First-principles data

1. ZnSrSi (space group P-6m2): r²SCAN ħω_p 2.81 eV, rms electron group velocity at E$_F$ 4.43 ×10⁵ m/s, product of electrical resistivity ρ and carrier mean free path λ 31.9 ×10⁻¹⁶ Ω m², minimum plasma frequency 1.89 eV, maximum plasma energy ħω_p 3.17 eV, product of bulk resistivity and mean free path (ρ$_{0λ}$) along the optimal axis 26.8 ×10⁻¹⁶ Ω m²
2. AuRh$_2$La$_4$ (space group I-42d): r²SCAN ħω_p 1.92 eV, rms electron group velocity at E$_F$ 1.98 ×10⁵ m/s, product of electrical resistivity ρ and carrier mean free path λ 29.6 ×10⁻¹⁶ Ω m², minimum plasma frequency 1.82 eV, maximum plasma energy ħω_p 1.97 eV, product of bulk resistivity and mean free path (ρ$_{0λ}$) along the optimal axis 28.0 ×10⁻¹⁶ Ω m²
3. BeZn$_3$Rb$_2$F$_{12}$ (space group R-3m): r²SCAN ħω_p 1.28 eV, rms electron group velocity at E$_F$ 1.82 ×10⁵ m/s, product of electrical resistivity ρ and carrier mean free path λ 59.0 ×10⁻¹⁶ Ω m², minimum plasma frequency 1.27 eV, maximum plasma energy ħω_p 1.30 eV, product of bulk resistivity and mean free path (ρ$_{0λ}$) along the optimal axis 54.2 ×10⁻¹⁶ Ω m²
4. CrHgCl$_3$ (space group R-3): r²SCAN+U+rVV10 ħω_p 0.61 eV, rms electron group velocity at E$_F$ 1.64 ×10⁵ m/s, product of electrical resistivity ρ and carrier mean free path λ 304 ×10⁻¹⁶ Ω m², minimum plasma frequency 0.22 eV, maximum plasma energy ħω_p 0.73 eV, product of bulk resistivity and mean free path (ρ$_{0λ}$) along the optimal axis 235 ×10⁻¹⁶ Ω m²
5. Sn$_4$RuBa (space group I4/mcm): r²SCAN ħω_p 1.64 eV, rms electron group velocity at E$_F$ 3.81 ×10⁵ m/s, product of electrical resistivity ρ and carrier mean free path λ 73.2 ×10⁻¹⁶ Ω m², minimum plasma frequency 1.55 eV, maximum plasma energy ħω_p 1.79 eV, product of bulk resistivity and mean free path (ρ$_{0λ}$) along the optimal axis 63.0 ×10⁻¹⁶ Ω m²
6. Rh$_6$SrSb$_4$ (space group P-6m2): r²SCAN ħω_p 3.07 eV, rms electron group velocity at E$_F$ 3.65 ×10⁵ m/s, product of electrical resistivity ρ and carrier mean free path λ 20.7 ×10⁻¹⁶ Ω m², minimum plasma frequency 3.01 eV, maximum plasma energy ħω_p 3.17 eV, product of bulk resistivity and mean free path (ρ$_{0λ}$) along the optimal axis 19.0 ×10⁻¹⁶ Ω m²
7. CrScB$_4$ (space group Pbam): r²SCAN ħω_p 0.78 eV, rms electron group velocity at E$_F$ 2.35 ×10⁵ m/s, product of electrical resistivity ρ and carrier mean free path λ 195 ×10⁻¹⁶ Ω m², minimum plasma frequency 0.67 eV, maximum plasma energy ħω_p 0.85 eV, product of bulk resistivity and mean free path (ρ$_{0λ}$) along the optimal axis 162 ×10⁻¹⁶ Ω m²
8. Ba2CaAlGe2 (space group Ibam): r²SCAN ħω_p 1.79 eV, rms electron group velocity at E$_F$ 2.82 ×10⁵ m/s, product of electrical resistivity ρ and carrier mean free path λ 46.1 ×10⁻¹⁶ Ω m², minimum plasma frequency 1.43 eV, maximum plasma energy ħω_p 2.04 eV, product of bulk resistivity and mean free path (ρ$_{0λ}$) along the optimal axis 37.3 ×10⁻¹⁶ Ω m²
9. Pt$_6$Sm$_2$P$_3$ (space group I4$_1$/amd): r²SCAN ħω_p 3.43 eV, rms electron group velocity at E$_F$ 4.11 ×10⁵ m/s, product of electrical resistivity ρ and carrier mean free path λ 18.6 ×10⁻¹⁶ Ω m², minimum plasma frequency 1.18 eV, maximum plasma energy ħω_p 4.12 eV, product of bulk resistivity and mean free path (ρ$_{0λ}$) along the optimal axis 13.0 ×10⁻¹⁶ Ω m²
10. ZnCuPt (space group Imm2): r²SCAN ħω_p 7.01 eV, rms electron group velocity at E$_F$ 9.39 ×10⁵ m/s, product of electrical resistivity ρ and carrier mean free path λ 9.70 ×10⁻¹⁶ Ω m², minimum plasma frequency 6.15 eV, maximum plasma energy ħω_p 7.74 eV, product of bulk resistivity and mean free path (ρ$_{0λ}$) along the optimal axis 8.56 ×10⁻¹⁶ Ω m²
11. AlAuCa (space group Pnma): r²SCAN ħω_p 3.98 eV, rms electron group velocity at E$_F$ 6.23 ×10⁵ m/s, product of electrical resistivity ρ and carrier mean free path λ 20.6 ×10⁻¹⁶ Ω m², minimum plasma frequency 3.32 eV, maximum plasma energy ħω_p 4.45 eV, product of bulk resistivity and mean free path (ρ$_{0λ}$) along the optimal axis 16.6 ×10⁻¹⁶ Ω m²
12. AuAg$_2$Mg$_3$ (space group P-3m1): r²SCAN ħω_p 7.83 eV, rms electron group velocity at E$_F$ 12.6 ×10⁵ m/s, product of electrical resistivity ρ and carrier mean free path λ 10.4 ×10⁻¹⁶ Ω m², minimum plasma frequency 7.54 eV, maximum plasma energy ħω_p 7.96 eV, product of bulk resistivity and mean free path (ρ$_{0λ}$) along the optimal axis 10.0 ×10⁻¹⁶ Ω m²
13. Al$_2$Ir$_2$Co$_3$Ti (space group P-4m2): r²SCAN ħω_p 3.32 eV, rms electron group velocity at E$_F$ 4.47 ×10⁵ m/s, product of electrical resistivity ρ and carrier mean free path λ 22.7 ×10⁻¹⁶ Ω m², minimum plasma frequency 2.21 eV, maximum plasma energy ħω_p 3.76 eV, product of bulk resistivity and mean free path (ρ$_{0λ}$) along the optimal axis 18.8 ×10⁻¹⁶ Ω m²
14. RhPtO$_4$ (space group P2/m): r²SCAN ħω_p 1.85 eV, rms electron group velocity at E$_F$ 1.95 ×10⁵ m/s, product of electrical resistivity ρ and carrier mean free path λ 31.1 ×10⁻¹⁶ Ω m², minimum plasma frequency 1.67 eV, maximum plasma energy ħω_p 1.99 eV, product of bulk resistivity and mean free path (ρ$_{0λ}$) along the optimal axis 28.6 ×10⁻¹⁶ Ω m²
15. Sn$_2$AgPtBa (space group P4/nmm): r²SCAN ħω_p 4.52 eV, rms electron group velocity at E$_F$ 6.52 ×10⁵ m/s, product of electrical resistivity ρ and carrier mean free path λ 16.6 ×10⁻¹⁶ Ω m², minimum plasma frequency 3.67 eV, maximum plasma energy ħω_p 4.88 eV, product of bulk resistivity and mean free path (ρ$_{0λ}$) along the optimal axis 14.2 ×10⁻¹⁶ Ω m²
16. Mg3Ag4Al2 (space group C2/m): r²SCAN ħω_p 5.97 eV, rms electron group velocity at E$_F$ 10.4 ×10⁵ m/s, product of electrical resistivity ρ and carrier mean free path λ 14.9 ×10⁻¹⁶ Ω m², minimum plasma frequency 5.52 eV, maximum plasma energy ħω_p 6.28 eV, product of bulk resistivity and mean free path (ρ$_{0λ}$) along the optimal axis 13.3 ×10⁻¹⁶ Ω m²
17. ZnPdSc$_2$ (space group P4/mmm): r²SCAN ħω_p 4.90 eV, rms electron group velocity at E$_F$ 5.23 ×10⁵ m/s, product of electrical resistivity ρ and carrier mean free path λ 11.1 ×10⁻¹⁶ Ω m², minimum plasma frequency 4.54 eV, maximum plasma energy ħω_p 5.07 eV, product of bulk resistivity and mean free path (ρ$_{0λ}$) along the optimal axis 10.5 ×10⁻¹⁶ Ω m²
18. BiZn$_4$Pd$_{15}$ (space group P4/mmm): r²SCAN ħω_p 3.57 eV, rms electron group velocity at E$_F$ 2.88 ×10⁵ m/s, product of electrical resistivity ρ and carrier mean free path λ 14.3 ×10⁻¹⁶ Ω m², minimum plasma frequency 3.23 eV, maximum plasma energy ħω_p 3.73 eV, product of bulk resistivity and mean free path (ρ$_{0λ}$) along the optimal axis 13.5 ×10⁻¹⁶ Ω m²
19. In$_3$PdMg$_3$Ge$_2$ (space group P-62m): r²SCAN ħω_p 4.11 eV, rms electron group velocity at E$_F$ 8.52 ×10⁵ m/s, product of electrical resistivity ρ and carrier mean free path λ 27.4 ×10⁻¹⁶ Ω m², minimum plasma frequency 3.39 eV, maximum plasma energy ħω_p 5.25 eV, product of bulk resistivity and mean free path (ρ$_{0λ}$) along the optimal axis 18.6 ×10⁻¹⁶ Ω m²
20. Y3Zn4Ga2 (space group C2/m): r²SCAN ħω_p 4.36 eV, rms electron group velocity at E$_F$ 5.03 ×10⁵ m/s, product of electrical resistivity ρ and carrier mean free path λ 14.2 ×10⁻¹⁶ Ω m², minimum plasma frequency 4.04 eV, maximum plasma energy ħω_p 4.84 eV, product of bulk resistivity and mean free path (ρ$_{0λ}$) along the optimal axis 11.1 ×10⁻¹⁶ Ω m²
21. YMg4Ag2 (space group Cmmm): r²SCAN ħω_p 6.25 eV, rms electron group velocity at E$_F$ 8.24 ×10⁵ m/s, product of electrical resistivity ρ and carrier mean free path λ 10.9 ×10⁻¹⁶ Ω m², minimum plasma frequency 5.46 eV, maximum plasma energy ħω_p 6.61 eV, product of bulk resistivity and mean free path (ρ$_{0λ}$) along the optimal axis 9.78 ×10⁻¹⁶ Ω m²
22. Ga$_7$Cu$_2$Sr$_3$ (space group R-3m): r²SCAN ħω_p 5.03 eV, rms electron group velocity at E$_F$ 7.12 ×10⁵ m/s, product of electrical resistivity ρ and carrier mean free path λ 14.8 ×10⁻¹⁶ Ω m², minimum plasma frequency 4.35 eV, maximum plasma energy ħω_p 5.33 eV, product of bulk resistivity and mean free path (ρ$_{0λ}$) along the optimal axis 13.4 ×10⁻¹⁶ Ω m²
23. AlPt$_5$Nb (space group P4/mmm): r²SCAN ħω_p 3.22 eV, rms electron group velocity at E$_F$ 5.38 ×10⁵ m/s, product of electrical resistivity ρ and carrier mean free path λ 30.8 ×10⁻¹⁶ Ω m², minimum plasma frequency 2.32 eV, maximum plasma energy ħω_p 3.58 eV, product of bulk resistivity and mean free path (ρ$_{0λ}$) along the optimal axis 24.3 ×10⁻¹⁶ Ω m²
24. Ir$_2$RhV$_3$ (space group P4/mmm): r²SCAN ħω_p 5.97 eV, rms electron group velocity at E$_F$ 4.66 ×10⁵ m/s, product of electrical resistivity ρ and carrier mean free path λ 6.95 ×10⁻¹⁶ Ω m², minimum plasma frequency 5.10 eV, maximum plasma energy ħω_p 6.36 eV, product of bulk resistivity and mean free path (ρ$_{0λ}$) along the optimal axis 6.04 ×10⁻¹⁶ Ω m²